Formula	Space group	System	Method	Remark	Isotropic ¹³C hyperfine coupling a [MHz]	Axial ¹³C hyperfine coupling b (A∥ = a + 2b) [MHz]
4H-carborundum	P6<sub>3</sub>mc, #186	substitutional B impurity at the C site, 4H polytype, charge +1, spin 1, on the quasi-cubic site of C, about Cs symmetry, nucleus: C with 4 Si at 1.88 to 1.90 Å, 3.09 Å from the atom with the most spin, mean of 4 alike	r²SCAN on HSE06 geometries	the ground state is unsure; in a test radical the isotropic part was over 25% off the all-electron value	7.25	3.28